Ge2 La1 Ni1 Ru1 [#119] by DFT-r2SCAN -> E_f -0.68 eV atom⁻¹
CsRbNa2S2 [P4mm] by SG4 -> minimum optical phonon frequency ω_min at the Γ point (imaginary modes negative) 57.84 cm⁻¹, ⟨ε_∞⟩ 3.843, long-wavelength index of refraction (isotropic average) 1.960, double refraction (n_e − n_o) 0.008